First-principles data

When AgAlSnSe4 (space group I-4, no. 82) is calculated with r2SCAN, the G is 15 GPa and the modulus of elasticity in tension is 40 GPa.

We ran r2SCAN on V2GeC (space group P63/mmc) and found that its E_f is -0.54 eV atom⁻¹.

We ran r2SCAN with the gap of HSE06, with independent particles on K4CdAs2 (space group R-3m, no. 166) and found that its optical constant k of the film at 193 nm is 1.46 and its refractive index n of the film at 193 nm is 1.03.

We ran r2SCAN on Cu2Ga2Te3S (space group C2, no. 5) and found that its volume is 24.9 A^3/atom.

When Cu2CdSnTe2Se2(100) surface (space group C2, no. 5) is calculated with r2SCAN+rVV10 (remark: may be polar), the surface energy per unit area is 0.75 J/m2.

When Ba3Pt4As4 (space group Immm) is calculated with time-dependent r2SCAN, the position of the main maximum of −Im(1/ε) in TD-DFT is 25.3 eV.

We ran r2SCAN on Mn17Fe12 (space group I-43m, no. 217) and found that its bulk modulus B_0 is 95 GPa.

When Y5AsS4 (space group I4/m, no. 87) is calculated with isotropic Eliashberg theory in r2SCAN, the superconducting critical temperature T_c from the isotropic Eliashberg equations is 1.5 K.